[PW91] TaSiC₂ (space group No. 156), neutral V_Si (site 2 of 2), biaxial ε_∥ = +1.5%, (0001) plane in the ordered lattice's basis, cell size 32 atoms, μ_i at pure-element values (remark: doubtful: it includes the strain energy of another functional's geometry): formation energy = 5.10 eV
[PBEsol] SnSi₂ (space group No. 156), neutral V_Sn (site 2 of 2), 24-site supercell, μ_Sn at the Sn-rich limit (remark: doubtful): formation energy = 1.60 eV
[PBE] ordered WSe₀.₂₅S₁.₇₅ (space group No. 8), neutral V_S (site 3 of 7), pure-element reservoirs, 24-atom supercell (remark: doubtful: it includes the strain energy of another functional's geometry): formation energy = 2.96 eV
[r2SCAN] stishovite (silica) (space group No. 136), neutral V_O, 24-site supercell, μ_Si at the Si-rich limit: formation energy = 2.60 eV
[r2SCAN] antifluorite potassium oxide, neutral Cuᵢ, 48-site supercell, μ_K at the K-rich limit: formation energy = 2.80 eV
[PET-OMAD-S (machine-learned potential)] 2H-silicon carbide, neutral C_Si, 36-site supercell, μ_Si at the Si-rich limit: formation energy = 4.06 eV
[optB88-vdW] ordered Ge₀.₈₇₅Si₀.₁₂₅ (space group No. 160), neutral V_Ge (site 4 of 7), 32-site supercell, μ_Ge at the Ge-rich limit (remark: doubtful: it includes the strain energy of another functional's geometry): formation energy = 1.57 eV
[PBE] ordered Mg₀.₇₅Zn₀.₂₅S (space group No. 221), neutral Znᵢ, pure-element reservoirs, 32-atom supercell: formation energy = 2.04 eV
[PBEsol] ordered Ge₀.₅Si₀.₅O₂ (space group No. 20), neutral Si_Ge, pure-element reservoirs, 24-atom supercell: formation energy = -3.47 eV
[AM05] ordered SnGe₀.₅Si₁.₅N₄ (space group No. 6), neutral Si_Sn (site 2 of 2), pure-element reservoirs, 28-atom supercell (remark: doubtful: it includes the strain energy of another functional's geometry): formation energy = -3.99 eV
[RPBE] rock-salt cesium chloride (space group No. 225), neutral V_Cs, 32-site supercell, μ_Cs at the Cs-rich limit (remark: doubtful: it includes the strain energy of another functional's geometry): formation energy = 4.82 eV
[rev-vdW-DF2] ordered W₀.₇₅Mo₀.₂₅S₁.₂₅Se₀.₇₅ (space group No. 6), neutral Mo_Se (next to 1 Mo and 2 W), pure-element reservoirs, 24-atom supercell: formation energy = 4.80 eV
[PBE] LaYAlGaO6 (space group R3), neutral Ga-on-La antisite, 40-atom cell, from the pure elements: formation energy = 5.99 eV
[SevenNet-0 (machine-learned potential)] Na₂AuSn (space group No. 216), neutral V_Au, pure-element reservoirs, 32-atom supercell: formation energy = 1.28 eV
[LDA] ScGeBi₃Te₇ (space group No. 156), neutral V_Bi (site 2 of 3), pure-element reservoirs, 36-atom supercell (remark: doubtful: it includes the strain energy of another functional's geometry): formation energy = 2.15 eV
[PBEsol] Ag₃O₄ (silver(II,III) oxide) (space group No. 14), neutral V_Ag (site 2 of 2), 28-site supercell, μ_Ag at the Ag-rich limit: formation energy = 2.25 eV
[r2SCAN] ZnAl₆SiN₈ (space group No. 6), neutral Zn_N (site 5 of 6), pure-element reservoirs, 32-atom supercell (remark: doubtful: it includes the strain energy of another functional's geometry): formation energy = 9.93 eV
[r2SCAN] NbWO4 (space group P-6m2), neutral Nb vacancy, 24-atom cell, from the pure elements (remark: doubtful: it includes the strain energy of another functional's geometry): formation energy = 2.61 eV
[PBE] ordered InGa₀.₅Al₀.₅O₃ (space group No. 187), neutral V_O (next to 3 Ga), pure-element reservoirs, 30-atom supercell (remark: doubtful: it includes the strain energy of another functional's geometry): formation energy = 3.88 eV
[PET-OMat-S+D3(BJ) (machine-learned potential)] 2H-WSe2 (space group P63/mmc), neutral W vacancy, 24-atom cell, Se-rich: formation energy = 2.74 eV
[optB86b-vdW] Ga₂AlAs₃ (space group No. 156), neutral Ga_As (next to 1 Al and 3 Ga), pure-element reservoirs, 54-atom supercell (remark: doubtful: it includes the strain energy of another functional's geometry): formation energy = 2.05 eV
[rSCAN] MoRuN2 (space group P63/mmc), neutral Mo vacancy, 32-atom cell, from the pure elements (remark: doubtful: it includes the strain energy of another functional's geometry): formation energy = 0.91 eV
[r2SCAN] cubic indium arsenide (space group No. 216), neutral Asᵢ, 32-site supercell, μ_As at the As-rich limit (remark: doubtful: it includes the strain energy of another functional's geometry): formation energy = 3.00 eV
[PBE] CaZrCo₄Si₄ (space group No. 12), neutral V_Si (site 1 of 2), pure-element reservoirs, 30-atom supercell (remark: doubtful: it includes the strain energy of another functional's geometry): formation energy = 3.38 eV